Computed values

1. Nb3V8Al [P3m1]: DFT-r2SCAN lattice constant a 5.011 Å, lattice constant c 8.188 Å
2. pyrochlore Ca$_{2}$Ta$_{2}$O$_{7}$, Ge substitutional on O (next to 4 Ca), on 1 of 28 sublattice sites: DFT-HSE06 lattice constant a 10.56 Å, mean distance from the doped site to its 4 nearest neighbours 2.650 Å, change in volume per atom 3.846 %
3. intermetallic HfRh$_{2}$Zn [#225], Au substitutional on Rh, on 1 of 16 sublattice sites: DFT-r2SCAN lattice constant a 6.248 Å, mean distance from the doped site to its 8 nearest neighbours 2.751 Å, change in volume per atom 1.016 %
4. cesium gold iodide Cs$_{3}$Au$_{2}$I [#123], Zn substitutional on Au, 25% Zn substitution: DFT-r2SCAN lattice constant a 4.592 Å, lattice constant c 12.72 Å, mean distance from the doped site to its 14 nearest neighbours 4.092 Å, change in volume per atom 4.865 %